* Ca2SnGe in Amm2: PBEsol+D3 electronic density of states near the Fermi level (within about 0.4 eV) 0.461 states/eV per atom
* Ta2WMo2 in Fmmm: DFT (PBEsol) E<sub>f</sub> -0.06 eV per atom
* Pb2SeTe in R-3m, (11-20) surface, 8.8 Å film: DFT (LDA) mean nearest-neighbour distance 2.874 Å, extent of the slab's atomic coordinates along the surface normal 6.782 Å, minimum interatomic distance 2.828 Å
* ordered In<sub>0.5</sub>Al<sub>0.5</sub>N in No. 31: DFT (PBE) (remark: doubtful) ε<sub>s</sub> 11.5
* ordered W<sub>0.5</sub>Mo<sub>0.5</sub>S<sub>0.5</sub>Se<sub>1.5</sub> in No. 31, atomically thin sheet, 4 layers: PBE+D3(BJ) energy of cleavage 0.60 J/m^2
* Ge<sub>2</sub>IrPt in No. 31, (100)-oriented surface, 3.7 Å film: DFT (PBEsol) E<sub>vac</sub> − E<sub>F</sub> 4.82 eV
* KO3Br in R3m, (11-20) surface, 5.9 Å film: HSEsol computed band gap E<sub>g</sub> 6.06 eV
* Al<sub>3</sub>As<sub>2</sub>Sb in No. 156, (11-20)-oriented surface, 10.3 Å film: SCAN computed minimum vertical band gap 0.972 eV